Compound	Space group	Case	Method	Remark	Result	experimental value
1T-SnSe2	P-3m1	+2% uniaxial strain along [1-100], other dimensions held	HSE06@PBE	-	calculated bandgap 0.86 eV	unstrained SnSe2 (P-3m1): band gap 1.0 eV
Hf₂PtNiSn₂	#160	+1.5% biaxial strain in the (0001) plane	MACE-MPA-0 (machine-learned potential)	-	mean atomic volume 20.7 Å³/atom	-
AlAsO4	I-4	+1.6% biaxial strain in the (001) plane, other dimensions held	MACE-MPA-0+D3(BJ) (machine-learned potential)	-	strain energy 1.121 meV per atom; half-trace of the in-plane stress tensor (compression negative) 0.672 GPa	-
W3Nb	Pm-3m	-	PBEsol	-	near-Fermi-level density of states (DOS, window half-width ≈ 0.2 eV) 1.419 states/eV per atom; average v_F 3.396 10⁵ m/s	-
cobalt(II) selenide	#194	at 3 GPa	WC	without LO-TO splitting	maximum zone-center phonon frequency (no LO-TO splitting) 222 1/cm	-
ordered Mg₀.₂Cd₀.₈Se	#119	+2% uniaxial strain along [110]	PET-OMAD-S (machine-learned potential)	-	mean atomic volume 27.8 Å³/atom	-
Pb₅HgSTe₅	#8	-	PBE	-	calculated minimum vertical band gap 0.934 eV	-
ordered Sc₀.₇₅Al₀.₂₅N	#12	+2.25% shear strain between [100] and [010]	PBE	-	calculated minimum vertical band gap 1.363 eV	-